Computed values

Formula & Symmetry & Method & Remark & Result \\
\hline
ScBiSe$_2$Cl$_2$ & Cm & rVV10 & - & bulk elastic modulus 25 GPa \\
La-Ir-Cu compound La$_2$Ir$_2$Cu & Immm & HSE06 hybrid DFT & - & D(E) averaged from about 0.2 eV below to about 0.2 eV above E$_F$ 0.448 states/eV per atom \\
BaAgAuF6 & #5 & HSE03 & doubtful: this method may have relaxed the cell to another structure than the given one; without LO-TO splitting & highest-frequency Γ mode without LO–TO splitting 625 cm-1 \\
Sc-Ag-Ga compound Sc$_3$AgGa$_2$ & P4/mmm & r2SCAN+D3(BJ) & - & enthalpy of formation -0.56 eV atom⁻¹ \\